Q: What does LDA give for the (001) surface of MnSe (Fm-3m) (7.7 Å film)?
A: The γ_surf is 0.61 J m⁻².

Task: estimate the MACE-MPA-0+D3(BJ) (machine-learned potential) result for a (100) slab of ordered Zr0.5Ti0.5O2 (C2/m) (15.4 Å film).
Answer: γ_surf 1.27 J m⁻²